{"compound": "Cu2O(100) with 5.6×10¹⁴ cm⁻² bridging OH (copper native oxide model)", "system": "reaction OH* + aniline → NHPh* + H2O, supercell area of 1.43 nm²", "method": "r²SCAN+rVV10", "length of the new Cu-N bond in the product [Å]": 1.91}